Task: estimate the DD-PBE0 on HSE06 geometries result for the Ge vacancy paired with the O vacancy in quartz-type germanium dioxide (charge +1, spin 1/2, about C1 symmetry, nucleus: Ge with 4 O at 1.74 to 1.77 Å, 1.77 Å from the atom with the most spin).
Answer: ⁷³Ge NQCC (eQV_zz/h) 8.74 MHz and Voronoi spin population of the atom -0.006 electrons